Calculated properties

At the r²SCAN level, interstitial phosphorus diffusion in rocksalt MgO (path: the lowest for long-range travel, charge +3) (remark: a rival form or path lies close; not checked against measurements) shows a lowest principal value of the saddle's elastic dipole less the ground state's orientation average (positive if it expands the crystal) of -5.6 eV, a middle principal value of the saddle's elastic dipole less the ground state's orientation average (positive if it expands the crystal) of 2.7 eV and a highest principal value of the saddle's elastic dipole less the ground state's orientation average (positive if it expands the crystal) of 15.5 eV. According to HISS, H_i point defect near the interface of a-HfO2 on a-In3GaZn2O8 (a-HfO2 side, 5.6 Å from interface 2, nearest neighbors 1 Hf and 1 O (q = +1), 2 Hf (q = -1)) (remark: one site in one model; shallow levels aren't counted) has a stable charge across the gap of amorphous In3GaZn2O8 of 1 e. At the rev-vdW-DF2 level, the reaction of adsorbed EtCp with adsorbed O to form cyclo[C(CHCH3)CHCHCHCH]* and OH* on the Ru(0001) surface (remark: this method missed its lab check) shows an activation barrier from the separately adsorbed reactants of 1.27 eV. According to RPBE//rev-vdW-DF2, hydrogen transfer from adsorbed NH2NH to the N-terminated ε-TaN(10-11) surface to form adsorbed NHNH (remark: not checked against measurements) has a reaction energy (each species adsorbed separately) of -1.50 eV. At the r²SCAN level, an O vacancy in amorphous In-Ga-Zn oxide (In:Ga:Zn = 4:2:3) (mean over sites) (remark: a learned potential made the glass; not checked against measurements) shows a lowest single-hop barrier (charge +2, the vacancy moves) of 0.58 eV. According to r²SCAN+rVV10, Te on S's site in free-standing monolayer 1T-HfS2 (remark: such values missed their lab check) has a transition level above valence band (+2/0) of -0.20 eV, a transition level below conduction band (+2/0) of 1.83 eV and a transition level relative to the vacuum level (+2/0) of -6.91 eV. At the r²SCAN on r²SCAN+rVV10 geometries level, a surface O atom (bonded to 2 Si; 2.8 Å below the adsorbate-free surface's top heavy atom) beside reacted ClF3 (split into ClF (with no bond to the surface), CH3F (with CH3 from the slab, with no bond to the surface) and F (on Si)) on amorphous SiO2 with 4.1 Si-CH3 per nm² (coverage 0.69 per nm²) (remark: one small patch, and a learned potential made the glass; other products may be lower) shows a Bader charge of O (ground state) of -1.63 e and a Bader charge of O (with the core hole, counting its charge) of -0.90 e. At the r²SCAN+rVV10 level, silicon (111), monolayer hydrogen-terminated (one H per top Si atom), after 0.9 H per nm² are replaced by chlorine (cell area 1.15 nm²) (remark: this method missed its lab check on level shifts) shows a shift of the vacuum level from the unmodified surface (against the potential deep in the slab) of 0.21 eV. According to B3LYP-D4/C-PCM, the intermediate in the aqueous cleavage of the Si-N bond of SiF3-N(SiH3)2 (a cluster model of silicon nitride) by OH⁻ with N(CH3)4⁺ (3 further explicit waters, etchant at 1 mol/L, its parts already together, associative path; at this point: adduct) has a Si-N distance (bond to the leaving group) of 1.753 Å, a Si-O distance (new bond) of 1.664 Å and an angle between the new bond and the bond to the leaving group of 125 degrees. At the transition-state theory on ωB97M-V//r²SCAN+rVV10 level, the reaction Si-H* + MoO2Cl2 → Si-Cl* + MoHO2Cl on H-terminated 4H-SiC(0001) (one H per surface Si atom) (cell footprint 0.98 nm², gas pressure set to 10 Pa) (remark: r2SCAN+rVV10 missed its lab check on sticking probabilities; on the hexagonally stacked one of this polytype's two terraces; with estimated vibrations) shows a log10 of the net rate per site in s⁻¹, ignoring competing reactions (150 °C) of -16.6, a log10 of the net rate per site in s⁻¹, ignoring competing reactions (250 °C) of -13.6, a log10 of the net rate per site in s⁻¹, ignoring competing reactions (350 °C) of -11.5 and a log10 of the net rate per site in s⁻¹, ignoring competing reactions (450 °C) of -10.0. At the ωB97M-V/SMD//B3LYP-D4 with 12 explicit outer waters and a learned potential's vibrations level, the aqueous conversion of [Fe(C2H6O7P2)(H2O)5]⁺ (octahedral, sextet, ligand bound by 1 phosphoryl O, protonated at alcohol O and phosphoryl O ×2) to [Fe(C2H6O7P2)(H2O)4]⁺ (octahedral, sextet, ligand bound by 2 phosphoryl O, protonated at alcohol O and phosphoryl O ×2) (balanced by liquid water; ligand, in any protonation state: 1-hydroxyethane-1,1-diphosphonate) (remark: not checked against measurements; unsure by about 10 kJ/mol) shows a standard Gibbs energy change at 25 °C of 16.0 kJ/mol. At the r²SCAN+rVV10 level, a full inhibitor layer of ethanol (bound by EtOH → C2H5O* + H*, opening a bond of the surface) on amorphous Si3N4 with surface densities of 4.3 NH2 and 4.3 NH per nm² (lateral cell area 1.16 nm², 1.7 molecules per square nanometre) (remark: this method missed its lab check on layers' densities and losses; one more molecule would fit; one patch of a glass that a learned potential made; sensitive to the site; the slab has a lower form; this layer may not form) shows a mean reaction energy per molecule of -1.71 eV and a reaction energy of putting back the most weakly held molecule of -1.62 eV.